Formula, Space group, Case, measured, Theory, Remark, Result
ZrSn2S2Se4, Cm, -, -, r²SCAN+D3(BJ), doubtful, hole eff. mass (directional harmonic avg.) 0.415 m_0
Co4PdNi intermetallic, Amm2, "(010) surface, 5.1 Å slab", -, HSE06, doubtful: it includes the strain energy of another functional's geometry, E_surf 1.3 J m-2
zirconium titanium nitride (Zr5Ti2N7), I4/mmm, "Nb-on-Ti substitution (NbTi), x_Nb = 25%", -, r²SCAN, -, "cell parameter a 3.191 Å; lattice parameter c 31.62 Å; doped-site bond distance d_avg, averaged over the 6 nearest neighbours 2.261 Å; relative change in volume per atom 0.560 %"
ScPd5Zn4 intermetallic, P4/mmm, -, -, SOGGA, -, density of states within about 0.2 eV of the Fermi energy 0.337 states/eV per atom
alpha-As2Te3, -, "vanadium-on-Te substitution (site 3 of 3), 1 in every 18 substituted", -, r²SCAN+D3(BJ), -, "doped-site bond distance d_avg, averaged over the 3 nearest neighbours 2.658 Å; relative change in volume per atom -2.855 %"
Sc6GeAs2Te3, P-1, "neutral Ge-on-Sc antisite (next to 2 As, 1 Ge and 3 Te), 36-atom cell", -, LDA, -, density of states within about 0.4 eV of the Fermi energy 0.375 states/eV per atom
hexagonal CrSi2 (0001), -, 10.5 Å slab, CrSi2 (P6222): work function = 3.78 eV, LDA, -, work function 4.5 eV
sodium thallium iodide (Na4TlI5), Immm, "(001) surface, 11.5 Å slab", -, HSE06, -, computed smallest valence-to-conduction band gap at the same k-point 3.686 eV
cerium platinum silicide (CePtSi), I41md, "(100) surface, 10.2 Å slab", -, r²SCAN, -, density of states within about 0.2 eV of the Fermi energy 2.003 states/eV per atom
ordered ZnS0.25Se0.75, I-42m, -, -, HSE06, -, computed largest eigenvalue gap in the neighborhood of the Fermi level 2.622 eV; computed energy gap between occupied and unoccupied states 2.622 eV
Bi2PbPo4, R-3m, "two-dimensional structure, 2-layer slab", -, HSE06, -, electron affinity 4.4 eV
magnesium ruthenium gallium boride (Mg3Ru3Ga2B), P31m, "In-on-Ga substitution (InGa), 1 in every 6 substituted", -, HSE06, doubtful: it includes the strain energy of another functional's geometry, substitution energy E_sub 1.1 eV